{"compound": "ZrRhGa", "space_group": "Pnma", "method": "PBEsol", "remark": "without LO-TO splitting", "highest optical phonon frequency at Γ [cm⁻¹]": 273}
{"compound": "c-BN", "method": "WC", "electron effective mass m* [m_e]": 0.38}
{"compound": "Ba2NiAl", "space_group": "R3m", "system": "at the lattice parameters of Ba2PtAl", "method": "HSE06", "electronic density of states near the Fermi level (within about 0.2 eV) [states/eV per atom]": 0.946, "⟨vF⟩ [10⁵ m/s]": 3.185}
{"compound": "KHf2PbO6", "space_group": "C2/c", "method": "r2SCAN", "V/N [Å³ per atom]": 17}
{"compound": "ordered PdS0.5Se0.5", "space_group": "P-4m2", "method": "GAM", "c13 [GPa]": 71.09, "c33 [GPa]": 126.9, "c44 [GPa]": 12.37, "ν_VRH": 0.395, "polycrystalline P-wave velocity [km/s]": 3.799, "transverse wave speed cT in a polycrystalline solid [km/s]": 1.581}
{"compound": "FeGe2", "space_group": "I4/mcm", "system": "+3% [100] uniaxial strain, lateral dimensions fixed", "method": "PBEsol", "remark": "doubtful: the average over energy may be far from the value at the Fermi level itself, and can even change the other way", "electronic density of states near the Fermi level (within about 0.2 eV) [states/eV per atom]": 0.487}
{"compound": "InCuFe2S4", "space_group": "I-42m", "system": "at the lattice parameters of InCuFe2Se4", "method": "HSE06", "magnetization M [Bohr magnetons per atom]": 0.0}
{"compound": "In3Al2N3As2", "space_group": "Cm", "method": "r2SCAN", "ΔHf [eV/atom]": -0.4}